DFT results

Formula & Space group & System & Theory & Remark & Direct multiphonon electron capture cross-section at 300 K, charge state -1 [cm²] & Direct multiphonon electron capture cross-section at 150 K, charge state -1 [cm²] & Direct multiphonon electron capture cross-section at 450 K, charge state -1 [cm²] & Direct multiphonon electron capture coefficient at 300 K for the defect in charge state -1 [cm³/s] & E$_{σ}$ for electron capture near 300 K, initial charge state q = -1 [eV] \\
\hline
4H-SiC & P63mc & vanadium (V, which isn't a vacancy) on Si's site next to a vacancy of C, on the hexagonal site of C and the quasi-cubic site of Si, net spin 0 μB at charge -1 and 1 μB at charge -2, in a metastable form at charge -1 & HSE06 + one-dimensional multiphonon theory & may be a broken-symmetry spin state; a lower electronic state was found; such values missed their lab check badly, and real capture can be far faster & 5.5e-19 & 1e-19 & 1.5e-18 & 1.1e-11 & 0.06 \\